Task: estimate the r2SCAN meta-GGA result for intermetallic NbNiRu (Amm2, #38).
Answer: stiffness coefficient c11 350 GPa, stiffness coefficient c12 206 GPa, stiffness coefficient c13 205 GPa, stiffness coefficient c22 322 GPa, stiffness coefficient c23 186 GPa and stiffness coefficient c33 334 GPa

Q: What does r2SCAN meta-GGA give for intermetallic Fe₆Ni₅Ga (Immm, #71)?
A: The stiffness coefficient c11 is 244 GPa, the stiffness coefficient c12 is 133 GPa, the stiffness coefficient c13 is 187 GPa, the stiffness coefficient c22 is 270 GPa, the stiffness coefficient c23 is 149 GPa and the stiffness coefficient c33 is 230 GPa.

Task: estimate the r2SCAN meta-GGA result for the calcium lanthanum nickel germanide CaLaNi₄Ge₄ (P4/mmm, #123).
Answer: stiffness coefficient c11 188 GPa, stiffness coefficient c12 57.5 GPa, stiffness coefficient c13 76.7 GPa, stiffness coefficient c33 143 GPa, stiffness coefficient c44 40.4 GPa and stiffness coefficient c66 35.0 GPa

Q: What does r2SCAN+rVV10 give for C₁₂H₈Cl₂N₄Ni (P2₁/c, #14)?
A: The stiffness coefficient c46 is 1.4 GPa.